First-principles data

We ran HSE06 on a neutral Sc vacancy (site 2 of 2) in ScAuOSe (P21) (32-atom cell, from the pure elements) (remark: doubtful: it includes the strain energy of another functional's geometry) and found that its energy of formation is 7.4 eV.
We ran HSE06 on a neutral sulfur-on-selenium antisite (SSe) in NS3Se3Y8 (R-3m, No. 166) (30-atom supercell, elemental reference states) (remark: doubtful: it includes the strain energy of another functional's geometry) and found that its energy of formation is -0.4 eV.
We ran MACE-MPA-0 (machine-learned potential) on a neutral B vacancy in Mg3BN3 (P4/mmm) (56-atom cell, from the pure elements) and found that its energy of formation is 3.8 eV.
We ran PET-MAD-S 1.6 (machine-learned potential) on neutral hydrogen in an interstitial position (H_i) in AgBa3O9Sb2 (P-3m1, No. 164) (45-atom supercell, elemental reference states) and found that its energy of formation is -1.1 eV.
When a neutral magnesium-on-antimony antisite (MgSb) in Mg7Sb (P-6m2, No. 187) (supercell size: 48 atoms, chemical potential limit: Mg-rich) is calculated with r2SCAN+D3(BJ) (remark: doubtful: it includes the strain energy of another functional's geometry), the energy of formation is 0.2 eV.
When neutral hydrogen in an interstitial position (H_i) in Bi2CaO6 (P42/mnm, No. 136) (36-atom supercell, elemental reference states) is calculated with LDA (remark: doubtful: it includes the strain energy of another functional's geometry), the energy of formation is -2.2 eV.
When a neutral antimony-on-arsenic antisite (SbAs) (site 3 of 3) in Al6As5Sb (R3, No. 146) (48-atom supercell, elemental reference states) is calculated with MS2 (remark: doubtful: it includes the strain energy of another functional's geometry), the energy of formation is 1.0 eV.
We ran HSE06 on a neutral missing gallium atom (VGa) (site 2 of 4) in Al3Ga4N5P2 (Cm, No. 8) (28-atom supercell, elemental reference states) (remark: doubtful: it includes the strain energy of another functional's geometry) and found that its energy of formation is 6.3 eV.